Simulation summary

| crystal | space group | case | functional | result |
|---|---|---|---|---|
| LiNbRuPb | F-43m | - | hybrid DFT (HSE06) | V/N 16.0 Å³/atom |
| C16H12N2O8PtS4 | P-1 | at 6 GPa | rVV10 | wavenumber of the lowest-lying optical phonon at the Brillouin zone centre (negative if imaginary) 75.44 cm⁻¹ |
| Ca2V3O8 | C2/m | +0.75% (001) biaxial strain | DFT (PBEsol) | V/N 11.7 Å³/atom |
| VCrCo6 | P-6m2 | - | r2SCAN-L | theoretical energy gap 0.00 eV |